Calculated properties

* orthorhombic Ag2Cu7Al3 (Imm2): PET-MAD-S 1.6 (machine-learned potential) formation energy -0.11 eV atom⁻¹